Calculated properties

Formula, Space group, Case, Method, Remark, Result, measured
TiTaO4, C2/m, -, hybrid DFT (HSE06), -, calculated E_g 0.73 eV, -
WV₂HfO₁₀, "P4, tetragonal", under 10 GPa pressure, DFT (r2SCAN), doubtful: two programs disagree under PBEsol, reflectance (589 nm) 21.43 %; imaginary part of the refractive index at 193 nm 1.083, -
AgWP2S6, P2/c, -, r2SCAN+rVV10, -, avg. NN distance at the W site (6 neighbors) 2.455 Å, -
CuCo₃WTa, "R3m, rhombohedral", -, DFT (r2SCAN), -, electronic DOS in a window of about ±0.2 eV centered on the Fermi energy 0.917 states/eV per atom; spin polarization ratio near the Fermi energy -10.15 %; max. atomic spin moment m_s 1.884 μ_B, -
PdAu2In6, C2/m, C2/m order, PET-OMat-S (machine-learned potential), -, volume 24.0 Å3/atom, -
AlCuCo₂, "P4/mmm, tetragonal", -, DFT (r2SCAN), doubtful: it includes the strain energy of another functional's geometry, E_f -0.11 eV atom⁻¹, -
CuLa₃O₆, "P2/m, monoclinic", -, DFT-PBEsol, -, E_f -2.83 eV atom⁻¹, -
K4Te3Se, Pm, -, DFT-PBEsol, -, electron effective mass 0.55 m_e, -
W₃TaS₄Se₄, "Imm2, orthorhombic", -0.8% biaxial strain parallel to (010), HSE06+D3(BJ), -, volume 18.0 Å3/atom, -
Ge₃Ga₂Se₃Te₃, "R3m, rhombohedral", -, hybrid DFT (HSE06), doubtful: it includes the strain energy of another functional's geometry, E_f -0.23 eV atom⁻¹, -
CaSi₄O₄, "I4₁/amd, tetragonal", -, MACE-MPA-0 (machine-learned potential), without LO-TO splitting, highest phonon wavenumber at q = 0 (without LO–TO splitting) 1154 1/cm, -
MnAgCuAl, F-43m, -2% biaxial strain in the (001) plane, DFT-PBEsol, -, "electronic DOS in a window of about ±0.2 eV centered on the Fermi energy 0.341 states/eV per atom; Fermi velocity averaged over the Fermi surface 7.611 10⁵ m/s; spin polarization ratio near the Fermi energy -7.64 %; max. atomic spin moment m_s 3.523 μ_B; magnetocrystalline anisotropy K per atom (K > 0 for an easy axis) -0.002 meV atom⁻¹; volumetric magnetocrystalline anisotropy K_mc (positive for easy axis, negative for easy plane) -0.025 MJ/m³", -
C2I4O2Pt2, C2/c, -1.5% biaxial strain in the (001) plane, r2SCANh, -, calculated E_g 2.43 eV, -
Cu₅Ag, "P6̄2m, hexagonal", -, WC, -, electronic DOS in a window of about ±0.2 eV centered on the Fermi energy 0.312 states/eV per atom, -
B₂AsP, "P4̄m2, tetragonal", -, DFT-PBEsol, -, calculated direct band gap 0.726 eV, -
Al₇Cu₄Co, "Cmm2, orthorhombic", under 4 GPa pressure, DFT (LDA), -, calculated E_g 0.00 eV, -
Co₃PtGe₂, "P6̄m2, hexagonal", -, PBEsol+SOC, -, net magnetic moment μ 0.30 Bohr magnetons per atom, -
AlRuBi₂O₆, "R3̄, rhombohedral", +1.5% biaxial strain parallel to (0001), LDA (VWN), -, net magnetic moment μ 0.10 Bohr magnetons per atom, -
Ag9Cu3Sn4, Pm, -1.5% biaxial strain in the (010) plane, DFT-PBEsol, -, electronic DOS in a window of about ±0.4 eV centered on the Fermi energy 0.242 states/eV per atom; average in-plane stress (tensile positive) -2.397 GPa, -
B4P3Bi, I-42m, -, DFT (r2SCAN), -, calculated direct band gap 1.205 eV, -
PtS, P42/m, +0.75% shear strain between [100] and [001], DFT-PBEsol, -, calculated direct band gap 0.302 eV, "unstrained PtS (P42/mmc): optical gap 0.8 eV (300 K, direct)"
Cr₄SbP₇, "P1, triclinic", under 10 GPa pressure, DFT-PBEsol, -, electronic DOS in a window of about ±0.4 eV centered on the Fermi energy 0.387 states/eV per atom, -
MnMgSi, "P4/nmm, tetragonal", +2.4% strain applied along the [001] axis, hybrid DFT (HSE06), -, calculated E_g 0.00 eV, -
MnCaF₆, "R3̄, rhombohedral", -, OFR2, -, E_f -3.01 eV atom⁻¹, -
Zr₄Sr₃BaO₁₂, "Amm2, orthorhombic", -, rigid-ion Morse (force field), -, volume 14.3 Å3/atom, -
AlGa₂N₃, "P3m1, trigonal", +1% biaxial strain parallel to (0001), hybrid DFT (HSE06), -, volume 11.2 Å3/atom, -
Sn₄AgAu₂, "R3̄m, rhombohedral", under 3 GPa pressure, DFT (r2SCAN), -, volumetric strain -3.562 %, -
SnAlFe₁₄, "Cmmm, orthorhombic", -1% biaxial strain parallel to (010), CHGNet 0.3.0 (machine-learned potential), -, volume 12.0 Å3/atom, -
Ag₃CuBa₂O₄, "C2/m, monoclinic", "ε_biax = +2.4% in the (001) plane, all other strains zero", DFT-PBEsol, -, electron effective mass 1.19 m_e, -
C₄H₃F₂N, "Pbca, orthorhombic", under 1 GPa pressure, HSE06+D3(BJ), -, calculated direct band gap 4.609 eV, -
Nb5Ir7, Pmm2, at 12 GPa, DFT-PBEsol, "doubtful: the average over energy may be far from the value at the Fermi level itself, and can even change the other way", electronic DOS in a window of about ±0.4 eV centered on the Fermi energy 0.774 states/eV per atom, -
HfIrSi, P-62m, -, DFT (r2SCAN), -, volume 15.6 Å3/atom, -